According to transition-state theory on RPBE with r²SCAN+rVV10's prefactor, a single Mg adatom at an A step (with a square microfacet) of Ag(111) (remark: the same calculation in r2SCAN+rVV10 missed its lab check on barriers) has a step-down hop rate per path at 25 °C of 2.2e+08 s⁻¹, a step-down hop rate per path at 100 °C of 1.5e+09 s⁻¹, a step-down hop rate per path at 250 °C of 1.3e+10 s⁻¹ and a step-down hop rate per path at 400 °C of 4.3e+10 s⁻¹.
According to transition-state theory on PBEsol, Ta adatom at a close-packed V(110) step (remark: the same calculation in r2SCAN+rVV10 missed its lab check on barriers; the adatom is metastable, as it's lower once it enters or rearranges the surface) has a step-down hop rate per path at 25 °C of 4.2e-15 s⁻¹, a step-down hop rate per path at 100 °C of 9.2e-10 s⁻¹, a step-down hop rate per path at 250 °C of 0.0011 s⁻¹ and a step-down hop rate per path at 400 °C of 2.6 s⁻¹.
At the transition-state theory on RPBE with PBEsol's prefactor level, Ta adatom at a close-packed Nb(110) step (remark: the same calculation in r2SCAN+rVV10 missed its lab check on barriers; the slab's magnetism may be an artefact) shows a step-down hop rate per path at 25 °C of 1.6e-17 s⁻¹, a step-down hop rate per path at 100 °C of 1.1e-11 s⁻¹, a step-down hop rate per path at 250 °C of 4.9e-05 s⁻¹ and a step-down hop rate per path at 400 °C of 0.24 s⁻¹.
According to transition-state theory on PBEsol with r²SCAN+rVV10's prefactor, an isolated Al adatom at the B-type step (triangular microfacet) on Au(111) (remark: the same calculation in r2SCAN+rVV10 missed its lab check on barriers; the adatom is metastable, as it's lower once it enters or rearranges the surface) has a step-down hop rate per path at 25 °C of 2.9e+07 s⁻¹, a step-down hop rate per path at 100 °C of 3.1e+08 s⁻¹, a step-down hop rate per path at 250 °C of 4.7e+09 s⁻¹ and a step-down hop rate per path at 400 °C of 2.1e+10 s⁻¹.
At the transition-state theory on RPBE with r²SCAN+rVV10's prefactor level, a single Bi adatom at an A step (with a square microfacet) of Ir(111) (remark: the same calculation in r2SCAN+rVV10 missed its lab check on barriers; only a scale, as the barrier is under 3 kT) shows a step-down hop rate per path at 400 °C of 1.2e+11 s⁻¹.
According to transition-state theory on r²SCAN+rVV10, Cr adatom at a close-packed Cu(100) step (remark: this method missed its lab check on barriers) has a step-down hop rate per path at 25 °C of 5.8 s⁻¹, a step-down hop rate per path at 100 °C of 1400 s⁻¹, a step-down hop rate per path at 250 °C of 700000 s⁻¹ and a step-down hop rate per path at 400 °C of 2.2e+07 s⁻¹.
According to transition-state theory on RPBE with PBEsol's prefactor, Ni adatom at a close-packed Ta(110) step (remark: the same calculation in r2SCAN+rVV10 missed its lab check on barriers) has a step-down hop rate per path at 25 °C of 7.5e-06 s⁻¹, a step-down hop rate per path at 100 °C of 0.024 s⁻¹, a step-down hop rate per path at 250 °C of 230 s⁻¹ and a step-down hop rate per path at 400 °C of 38000 s⁻¹.
At the transition-state theory on RPBE with PBEsol's prefactor level, an isolated Au adatom at the B-type step (triangular microfacet) on Hf(0001) (remark: the same calculation in r2SCAN+rVV10 missed its lab check on barriers; the program warned about an electronic state) shows a step-down hop rate per path at 25 °C of 1100 s⁻¹, a step-down hop rate per path at 100 °C of 78000 s⁻¹, a step-down hop rate per path at 250 °C of 9.9e+06 s⁻¹ and a step-down hop rate per path at 400 °C of 1.4e+08 s⁻¹.
According to transition-state theory on RPBE with r²SCAN+rVV10's prefactor, a single Al adatom at an A step (with a square microfacet) of Zn(0001) (remark: the same calculation in r2SCAN+rVV10 missed its lab check on barriers; the adatom is metastable, as it's lower once it enters or rearranges the surface) has a step-down hop rate per path at 25 °C of 8.4e+09 s⁻¹, a step-down hop rate per path at 100 °C of 2.5e+10 s⁻¹ and a step-down hop rate per path at 250 °C of 8.9e+10 s⁻¹.
At the transition-state theory on r²SCAN+rVV10 with PBEsol's prefactor level, a single Ru adatom at an A step (with a square microfacet), with W in every third site of its edge, of Ru(0001) (remark: this method missed its lab check on barriers; the slab's magnetism may be an artefact; the added element's arrangement is assumed) shows a step-down hop rate per path at 25 °C of 0.00046 s⁻¹, a step-down hop rate per path at 100 °C of 0.71 s⁻¹, a step-down hop rate per path at 250 °C of 3100 s⁻¹ and a step-down hop rate per path at 400 °C of 320000 s⁻¹.
At the transition-state theory on RPBE with PBEsol's prefactor level, Cu adatom at a close-packed Pd(100) step (remark: the same calculation in r2SCAN+rVV10 missed its lab check on barriers; the slab's magnetism may be an artefact) shows a step-down hop rate per path at 25 °C of 0.37 s⁻¹, a step-down hop rate per path at 100 °C of 150 s⁻¹, a step-down hop rate per path at 250 °C of 150000 s⁻¹ and a step-down hop rate per path at 400 °C of 6.7e+06 s⁻¹.
According to transition-state theory on r²SCAN+rVV10, Fe adatom at a close-packed W(110) step (remark: this method missed its lab check on barriers; the slab's magnetism may be an artefact) has a step-down hop rate per path at 25 °C of 3e-06 s⁻¹, a step-down hop rate per path at 100 °C of 0.012 s⁻¹, a step-down hop rate per path at 250 °C of 170 s⁻¹ and a step-down hop rate per path at 400 °C of 33000 s⁻¹.
According to transition-state theory on PBEsol with r²SCAN+rVV10's prefactor, a single Al adatom at an Ag-substituted A-type step of Al(111), with every second edge atom replaced by Ag (remark: the same calculation in r2SCAN+rVV10 missed its lab check on barriers; the adatom is metastable, as it's lower once it enters or rearranges the surface; the added element's arrangement is assumed) has a step-down hop rate per path at 25 °C of 6.1e+07 s⁻¹, a step-down hop rate per path at 100 °C of 5e+08 s⁻¹, a step-down hop rate per path at 250 °C of 5.6e+09 s⁻¹ and a step-down hop rate per path at 400 °C of 2.1e+10 s⁻¹.
At the transition-state theory on RPBE level, a single Bi adatom at an A step (with a square microfacet) of Ni(111) (remark: the same calculation in r2SCAN+rVV10 missed its lab check on barriers) shows a step-down hop rate per path at 25 °C of 4000 s⁻¹, a step-down hop rate per path at 100 °C of 190000 s⁻¹, a step-down hop rate per path at 250 °C of 1.6e+07 s⁻¹ and a step-down hop rate per path at 400 °C of 1.9e+08 s⁻¹.
According to transition-state theory on r²SCAN+rVV10, a single Co adatom at an A step (with a square microfacet) of Mg(0001) (remark: this method missed its lab check on barriers; the adatom is metastable, as it's lower once it enters or rearranges the surface) has a step-down hop rate per path at 25 °C of 20000 s⁻¹, a step-down hop rate per path at 100 °C of 880000 s⁻¹, a step-down hop rate per path at 250 °C of 6.7e+07 s⁻¹ and a step-down hop rate per path at 400 °C of 7.3e+08 s⁻¹.
At the transition-state theory on r²SCAN+rVV10 level, Nb adatom at a close-packed Mo(110) step (remark: this method missed its lab check on barriers; the slab's magnetism may be an artefact) shows a step-down hop rate per path at 25 °C of 1e-14 s⁻¹, a step-down hop rate per path at 100 °C of 2.1e-09 s⁻¹, a step-down hop rate per path at 250 °C of 0.0024 s⁻¹ and a step-down hop rate per path at 400 °C of 5.4 s⁻¹.